Simulation summary

1. monoclinic ZrPt2S2Se4 in Cm, nanosheet, 2 layers: HSE06+D3 mean nearest-neighbour distance 2.468 Å, vertical height h between the lowest and highest atoms 9.156 Å, average layer-to-layer distance 5.947 Å
2. tetragonal HoAu2Si2 in I4/mmm, (100)-oriented surface, 8.5 Å film: PBEsol mean nearest-neighbour distance 2.549 Å, extent of the slab's atomic coordinates along the surface normal 6.638 Å, minimum distance between any two atoms 2.318 Å
3. Mg4Pt2Ga3, slab cut parallel to the (100) plane, about 14 Å thick (on the ordered crystal's own axes), with In for the outermost Mg: PBEsol mean nearest-neighbour distance 2.642 Å, vertical height h between the lowest and highest atoms 12.73 Å, distance from a substituted site to the nearest host atom in the film 2.853 Å
4. ScMo5 in Cmmm, (100) surface, 11.1 Å film: r2SCAN mean nearest-neighbour distance 2.644 Å, extent of the slab's atomic coordinates along the surface normal 9.449 Å, minimum distance between any two atoms 2.548 Å